{"compound": "Ga₄SiGeSe₂", "space_group": "I4̄", "method": "HISS", "average volume per atom [A^3/atom]": 23.2}
{"compound": "AlLaLi₂Te₄", "space_group": "P2/m", "method": "PET-MAD-S 1.6 (machine-learned potential)", "average volume per atom [A^3/atom]": 28.3}
{"compound": "NaScSSe", "space_group": "R3m", "method": "PBEsol", "average volume per atom [A^3/atom]": 23.4}
{"compound": "W₂Ni₂TiHf", "space_group": "Imm2", "method": "r2SCAN", "average volume per atom [A^3/atom]": 15.3}
{"compound": "ZnMgS₂", "space_group": "I4̄2d", "system": "at 1 GPa", "method": "PBEsol", "average volume per atom [A^3/atom]": 20.5}
{"compound": "InMg₃Ni₂Rh₂", "space_group": "Fmmm", "system": "-1.5% biaxial strain in the (100) plane", "method": "r²SCAN+rVV10", "average volume per atom [A^3/atom]": 14.3}
{"compound": "GaInSe₃", "space_group": "Cc", "method": "r2SCAN", "average volume per atom [A^3/atom]": 27.7}
{"compound": "BaPt2Al2", "space_group": "I4/mmm", "method": "AM05", "average volume per atom [A^3/atom]": 20.7}